DFT results

* a-In–Ga–Zn–O with cation ratio In:Ga:Zn = 5:1:6, Zn atom (bonded to 4 O at 1.96 to 2.06 Å), no defects, quench #3: r²SCAN with semicore states (remark: such values missed their lab check; a learned potential made the glass) ⁶⁷Zn quadrupolar coupling constant C_Q 14.7 MHz
* initially clean W(110) with 3.5 O atoms added per nm², recoil ejection of O from the surface, outward normal impulse on an outermost oxygen atom bound to the surface via 3 tungsten neighbors, 0.85 nm² simulation cell at 0 K: DFT (r2SCAN) mean length of its O-W bonds to the surface (before the kick) 2.07 Å, q_Bader of the kicked O (before the kick) -1.08 e, average net atomic charge (Bader) per W atom bonded to it before the recoil is applied 0.27 e
* Ti3AlC(001)/a-HfO2/Ti3AlC(001) stack, Ti atom (bonded to 2 O at 2.02 to 2.54 Å, 1 C at 2.14 Å and 3 Al at 2.76 to 3.12 Å; in the electrode's outer plane) in a stack: r²SCAN ΔSCF (remark: atoms' shifts narrowly missed their lab check; one small model of the interface; the stack's own moments are left out) Fermi-level-referenced Ti 2p3/2 binding energy (calibrated with one measured line) 454.88 eV, Ti 2p core-level shift (CLS) with respect to the mean line inside the electrode 0.66 eV
* InGaZnO4 (amorphous, quench rate = 3 K/ps), In atom (bonded to 5 O; 3.38 Å from the defect) at an O vacancy holding one H (charge -1; as H on metal; the missing O was bonded to 2 In and 1 Zn; nearest metals In at 1.8 Å, In at 1.8 Å, Zn at 2.0 Å, Ga at 3.0 Å and Ga at 3.4 Å): LAK on r²SCAN geometries (remark: such values missed their lab check, which had only other elements; a learned potential made the glass; metals trap two of the electrons, and in HSE06 such forms are almost never as stable as charge +1) C_Q (e²qQ/h) of ¹¹⁵In -393 MHz